Simulation summary

Q: What does SCAN give for IrSbS [Pmn2_1]?
A: The calculated smallest direct gap is 1.115 eV.

Q: What does PBE give for CdMgLi2 [Fm-3m]?
A: The calculated band gap is 0.00 eV.

Task: estimate the PBEsol result for a neutral Si vacancy (V_Si) (next to 2 Ge and 2 Si) in GeSi3 [P2/m] (32-atom host supercell, Si-rich regime).
Answer: defect formation energy 2.67 eV

Q: What does HSEsol give for TaAs [I41md] (remark: doubtful: the step to a band edge, which was taken from another method's bands, may not hold here)?
A: The calculated band gap is 0.00 eV.